Formula	Space group	System	Functional	Remark	Result
gas-phase reaction TiCp(NMe2)3 + NH3 → TiCp(NH2)(NMe2)2 + HNMe2	-	-	CCSD(T)//PBE0-D3(BJ)	not checked against measurements; the barrier from the reactants' complex may be much higher	activation enthalpy at 298 K (one step, from separated reactants) 68.9 kJ/mol
initially pristine wurtzite-phase ZnO (10-10) after 1 O → 2 Br exchange at 4.5 O per nm²	-	reaction O(surface) + Br2(g) → 2 Br(surface) + 1/2 O2(g), 1.34 nm² cell	rev-vdW-DF2//r2SCAN+rVV10	not checked against measurements; a rebuilt layer, which a real surface needn't reach	mean reaction energy (from zero up to this coverage) -0.76 eV
the reaction AlH2* → AlH* + H* on Al/Ir-terminated IrAl(110)	-	-	rev-vdW-DF2	this method missed its lab check; a bond is so stretched that an adsorbate may be little more than its pieces	activation barrier from the adsorbed reactant 0.16 eV
wz-GaN	-	stress-free	r2SCAN	-	lattice constant a 3.184 Å; lattice constant c 5.185 Å
a-Si3N4 with an areal density of 4.3 per nm² for NH2 and 4.3 per nm² for NH	-	reaction Mo(MeCp)(CO)2(NO) → Mo(MeCp)(CO)(NO)* + CO (Mo(MeCp)(CO)2(NO) = dicarbonyl(methylcyclopentadienyl)(nitrosyl)molybdenum) at a full inhibitor layer of acetic acid (bound by AcOH + NH2* → C2H3O2* + NH3; 4.3 per nm²), less one molecule per cell,, 1.16 nm² cell	r2SCAN+rVV10	not checked against measurements; its edge-sharing tetrahedra may be unusually reactive; one patch of a glass that a learned potential made; the slab has a lower form	transition-state energy (relative to the separated reactants) 0.98 eV; activation barrier (from the adsorbed state) 1.84 eV; shift of the transition-state energy by the inhibitor (inhibited less uninhibited surface, each at its best site) 0.58 eV; reaction energy (from the separated reactants to the adsorbed products) 0.53 eV; reaction energy (from the separated reactants to the separated products) 0.68 eV
H2S on O-terminated TiN(111), with a full O layer occupying the next N layer's sites	-	coverage 1.08 per nm², intact	r2SCAN+rVV10	not checked against measurements; an idealized termination	adsorption energy (negative if bound) -0.18 eV
gaseous BiS	-	name: bismuth monosulfide	ωB97X-D3(BJ)	-	Hirshfeld charge on the Bi atom 0.29 e; Hirshfeld charge on the S atom -0.29 e; Hirshfeld spin population on the Bi atom 0.77; Hirshfeld spin population on the S atom 0.23
slab model of the cubic ZrO2 (100) surface (Fm-3m, free-standing, 8 cation layers)	-	bare, held to its symmetry	r2SCAN on r2SCAN+rVV10 geometries	not checked against measurements; keeps its phase only while its symmetry is held	surface energy (mean of both faces) 2.42 J/m2; energy relative to the bulk monoclinic (P21/c) phase 654.5 meV per cation; magnitude of the difference between its faces' vacuum levels 0.00 eV
ZnO (P63mc) with Mo on 6.25% of the Zn sites (2.6×10²¹ cm⁻³)	-	periodic array of neutral dopants, at the undoped r2SCAN lattice, no spin-orbit coupling	LAK on r2SCAN geometries	not checked against measurements	dopant scattering potential for electrons (rms matrix element times cell volume, between states 0.60 Å⁻¹ apart and 1.05 eV from the band edge) 20 eV Å³
Al(N(CH3)2) adsorbed on Mo(111)	-	-	r2SCAN+rVV10//rev-vdW-DF2	the same calculation in rev-vdW-DF2 missed its lab check	formation energy (against Al(s), CH4(g), NH3(g) and H2(g)) -0.77 eV
wurtzite GaN with Hf on 6.25% of the cation sites and compensating vacancies on 2.08% of the cation sites	-	stress-free, one quasi-random Ga44Hf3N48 cell	HSE06 on r2SCAN+rVV10 geometries	this method missed its lab check	theoretical band gap (counting any defect levels) 2.24 eV
amorphous SiO2 with 4.1 OH per nm²	-	reaction O-H* + Mo(C6H6)2 → O-Mo(C6H6)(C6H6·H)* at a full inhibitor layer of bis(dimethylamino)dimethylsilane (bound by SiMe2(NMe2)2 + H* → SiC4H12N* + C2H7N; 2.1 per nm²), less one molecule per cell,, 1.45 nm² cell, gas at 10 Pa	transition-state theory on rev-vdW-DF2//r2SCAN+rVV10	not checked against measurements; a spectator ligand has slipped on or left its metal; one patch of a glass that a learned potential made; the reference layer relaxed to a lower form; the slab has a lower form; with estimated vibrations	Arrhenius activation energy of the reaction from the adsorbed state (250 °C) 1.86 eV; log10 of the rate constant of the reaction from the adsorbed state in s⁻¹ (250 °C) -5.9; log10 of the reverse rate constant in s⁻¹ (250 °C) -0.7
amorphous In-Ga-Zn-O (In:Ga:Zn = 1:2:1)	-	O atom (bonded to 2 In and 1 Ga; to 2 In and 2 Ga without the defect; 2.67 Å from the defect) at interstitial H (charge -1; as H on metal; nearest metals Ga at 1.6 Å, Zn at 2.1 Å, Ga at 2.7 Å, Ga at 3.1 Å and Ga at 3.2 Å)	HSE06 on r2SCAN geometries	such values missed their lab check; a learned potential made the glass; usually not the lowest form at this charge; includes a lasting rearrangement of the glass; the sign means little, as η is near 1	quadrupole coupling C_Q of ¹⁷O -2.99 MHz
bare, unpassivated NiSi(010) (space group No. 62, Pnma setting, b shortest)	-	Si atom (in ClH2Si; bonded to 2 H and Cl, and to Si of the surface) of reacted SiH2Cl2 (split into ClH2Si (on Ni and Si) and Cl (on Si)), coverage 0.89 per nm²	r2SCAN+rVV10	the thin slab distorts; the surface is metastable, as it has a lower form; other products may be lower	bond length Si-H 1.48 Å; bond length Si-Cl 2.15 Å; bond length Si-Si (to the surface) 2.32 Å; height above the adsorbate-free surface's top heavy atom 2.4 Å
CoCp adsorbed on Si-terminated CoSi2(111) precovered with 2.0 Co(Cp) per nm²	-	1.49 nm² cell	rev-vdW-DF2	-	net Bader charge on the adsorbate 0.03 e; work function change on adsorption -0.05 eV; highest harmonic wavenumber of the adsorbate 3149 cm-1
alpha-Al2O3	R-3c	Si-on-Al substitution (Si_{Al}), charge +1, no free-carrier scattering, 1e20 defects/cm³, averaged over directions	r2SCAN + T-matrix and Boltzmann transport	this method missed its lab check on dopants that give free carriers; the defect's scattering is probably a little low	lattice thermal conductivity at 300 K (free paths limited by boundaries to 20 nm) 12.7 W/(m K); lattice thermal conductivity at 300 K (free paths limited by boundaries to 100 nm) 21.6 W/(m K); lattice thermal conductivity at 300 K (free paths limited by boundaries to 1000 nm) 32.2 W/(m K)
amorphous InGaZnO4	-	O atom (bonded to 1 Ga and 2 Zn; 2.50 Å from the defect) at an O vacancy holding two H (charge 0; as two H on metals; the missing O was bonded to 3 In and 1 Zn; nearest metals In at 1.8 Å, Zn at 2.0 Å, In at 2.2 Å, In at 2.6 Å and Ga at 3.5 Å)	LAK on r2SCAN geometries	such values missed their lab check; a learned potential made the glass; includes a lasting rearrangement of the glass	quadrupole coupling C_Q of ¹⁷O 4.07 MHz
reaction AlH(Me-amd)* → Al(Me-amd)* + H* on Co(0001)	-	Me-amd: N,N'-dimethylacetamidinate	RPBE//rev-vdW-DF2	this method puts whole depositions too far uphill	reaction energy (each species adsorbed separately) -0.15 eV
gaseous Ni(O)H	-	name: hydridooxonickel	binary-encounter-Bethe (BEB) theory on Hartree-Fock orbitals with an ωB97M-V threshold	not checked against measurements; Hartree-Fock's electronic state may differ from DFT's; a ground state's spin is unsure	total electron-impact ionization cross section at 12 eV 0.0757 Å²; total electron-impact ionization cross section at 15 eV 0.539 Å²; total electron-impact ionization cross section at 20 eV 1.44 Å²; total electron-impact ionization cross section at 30 eV 2.81 Å²; total electron-impact ionization cross section at 50 eV 4.08 Å²; total electron-impact ionization cross section at 70 eV 4.50 Å²
amorphous In2O3	-	O atom (bonded to 4 In; 3.69 Å from the defect) at an O vacancy holding two H (charge +2; as one H on metal and a hydroxyl; the missing O was bonded to 4 In; nearest metals In at 1.9 Å, In at 2.2 Å, In at 2.3 Å, In at 2.5 Å and In at 3.7 Å)	LAK on r2SCAN geometries	such values missed their lab check; a learned potential made the glass	quadrupole coupling C_Q of ¹⁷O 2.20 MHz
bare Ir(111)	-	O atom (in CO; bonded to C; one of 2 alike) of reacted Cr(CO)6 (split into C4CrO4 (on Ir) and 2 × CO (on Ir)), coverage 0.98 per nm²	RPBE ΔSCF on r2SCAN+rVV10 geometries	its lab check passed, but had no case like this; other products may be lower	core-level O 1s binding energy (from the Fermi level, calibrated to one measured line) 532.04 eV
reaction Cu(P(CH3)3)(acac)* → Cu(P(CH3)3)* + acac* on Cu(111)	-	acac: acetylacetonate	rev-vdW-DF2	this method puts whole depositions too far uphill	reaction energy (each species adsorbed separately) 0.33 eV
Zr2Si	I4/mcm	Si vacancy (V_{Si})	RPBE + defect scattering theory	not checked against measurements	residual resistivity in the dilute limit (averaged over directions) 13.5 μΩ cm per at.%
amorphous In-Ga-Zn-O (In:Ga:Zn = 10:1:1)	-	O atom (bonded to 3 In and 1 Zn at 1.95 to 2.43 Å), defect-free, quenched sample 3	r2SCAN with semicore states	such values missed their lab check; a learned potential made the glass	quadrupole coupling C_Q of ¹⁷O 3.13 MHz
amorphous In-Zn-O with In:Zn = 1:2	-	Zn atom (bonded to 4 O at 1.90 to 1.98 Å), defect-free, quenched sample 2	r2SCAN with semicore states	such values missed their lab check; a learned potential made the glass	quadrupole coupling C_Q of ⁶⁷Zn 18.0 MHz
amorphous Ga-Zn-O with Ga:Zn = 1:1	-	H atom (neighbours Zn at 1.61 Å (which has 3 O), Zn at 1.63 Å (4 O); nearest O at 2.68 and 2.92 Å) at an O vacancy holding one H (charge +1; as H on metal; the missing O was bonded to 1 Ga and 3 Zn; nearest metals Zn at 1.7 Å, Zn at 1.8 Å, Zn at 2.6 Å, Ga at 3.2 Å and Ga at 3.2 Å)	r2SCAN	such values missed their lab check, which had only other elements; a learned potential made the glass; includes a lasting rearrangement of the glass	quadrupole coupling C_Q of ²H 0.106 MHz; field-gradient asymmetry η 0.07
Si(110), with one H on each top Si atom	-	C atom (in C2H5O2; bonded to H, 2 O and C) of reacted acetic acid (turned into C2H5O2 (with H from the slab, on Si)), coverage 0.80 per nm²	PBEsol ΔSCF on r2SCAN+rVV10 geometries	not checked against measurements; other products may be lower	core-level C 1s binding-energy shift (relative to C bonded to 2 O and C in gaseous AcOH) -2.62 eV
zinc-blende SiGe	F-43m	Mn on Si's site, an ordered alloy, net spin 3 μB at charge 0 and 4 μB at charge -1	DD-r2SCAN	may be a broken-symmetry spin state; from an extrapolated curve; such barriers missed their lab check, and real ones can be far lower	classical capture barrier from the configuration-coordinate curves (electron capture at charge 0) 1.34 eV
CuAu-ordered Ga0.5Al0.5As	-	Zr-on-Al substitution (Zr_{Al}), an ordered alloy	r2SCAN	-	Bader charge of the Zr atom (defect charge +1) 1.79 e; Bader charge of the Zr atom (defect charge 0) 1.61 e
CuAl	C2/m	W-on-Al substitution (W_{Al}), the 4i Al site whose nearest neighbor is Cu at 2.50 Å, cell with β = 125°	LAK + defect scattering theory	not checked against measurements	residual resistivity in the dilute limit (averaged over directions) 35.7 μΩ cm per at.%
Si dangling bond back-bonded to two O atoms and one Si atom near the SiO2/Si0.75Ge0.25(110) interface (Si0.75Ge0.25 strained to Si)	-	1.4 Å into the amorphous SiO2 from interface 1, total charge 0, reaction: Si-H → H in one of that atom's back bonds	RPBE	one path at one site in one model; the bonds that change differ from those named; the same calculation in HSE06 missed its lab check	reaction energy (final less initial state) 1.59 eV
bare C54-TiSi2(001)	-	surface Ti atom (bonded to 6 Si, and to O of the adsorbate; level with the adsorbate-free surface's top heavy atom) beside adsorbed atomic O, coverage 0.64 per nm²	r2SCAN ΔSCF on r2SCAN+rVV10 geometries	its lab check passed, but had no case like this; the thin slab distorts; the surface is metastable, as it has a lower form; its calibration, in a metal, may not carry over	core-level Ti 2p3/2 binding energy (from the Fermi level, calibrated to one measured line) 454.11 eV